First-principles data

1. the reaction BBr2* → BBr* + Br* on Mo(321): harmonic transition-state theory on optB88-vdW//rev-vdW-DF2 (remark: the same calculation in rev-vdW-DF2 missed its lab check on barriers) log10 of the forward rate constant in s⁻¹ at 200 °C 12.2, log10 of the forward rate constant in s⁻¹ at 300 °C 12.3, log10 of the forward rate constant in s⁻¹ at 400 °C 12.4, log10 of the reverse rate coefficient in s⁻¹ per surface site at 300 °C, for unit coverages of the reacting species -4.7
2. dissociation of adsorbed CF3C(O)O into adsorbed CF3CO and O on Ru(0001): harmonic transition-state theory on r2SCAN+rVV10//rev-vdW-DF2 (remark: the same calculation in rev-vdW-DF2 missed its lab check on barriers) log10 of the forward rate constant in s⁻¹ at 200 °C 5.7, log10 of the forward rate constant in s⁻¹ at 300 °C 6.9, log10 of the forward rate constant in s⁻¹ at 400 °C 7.7, log10 of the reverse rate coefficient in s⁻¹ per surface site at 300 °C, for unit coverages of the reacting species 1.9
3. C2H4(a) → CH2CH(a) + H(a) on RhAl(110)-Al/Rh: harmonic transition-state theory on optB88-vdW//rev-vdW-DF2 (remark: the same calculation in rev-vdW-DF2 missed its lab check on barriers) log10 of the forward rate constant in s⁻¹ at 200 °C 5.0, log10 of the forward rate constant in s⁻¹ at 300 °C 6.3, log10 of the forward rate constant in s⁻¹ at 400 °C 7.2, log10 of the reverse rate coefficient in s⁻¹ per surface site at 300 °C, for unit coverages of the reacting species 8.8, log10 of the reactive sticking probability at 300 °C -1.3
4. CHCC(C)CHCHC* dissociation into CHCCCHCHC* and C* on Ir(211): harmonic transition-state theory on RPBE//rev-vdW-DF2 (remark: a much lower path may exist) log10 of the forward rate constant in s⁻¹ at 200 °C -6.5, log10 of the forward rate constant in s⁻¹ at 300 °C -3.0, log10 of the forward rate constant in s⁻¹ at 400 °C -0.6, log10 of the reverse rate coefficient in s⁻¹ per surface site at 300 °C, for unit coverages of the reacting species -3.5
5. dissociation of adsorbed CH3NHC into adsorbed CH3NC and H on Rh(111): harmonic transition-state theory on rev-vdW-DF2 (remark: this method missed its lab check on barriers) log10 of the forward rate constant in s⁻¹ at 200 °C 0.8, log10 of the forward rate constant in s⁻¹ at 300 °C 2.9, log10 of the forward rate constant in s⁻¹ at 400 °C 4.4, log10 of the reverse rate coefficient in s⁻¹ per surface site at 300 °C, for unit coverages of the reacting species 3.7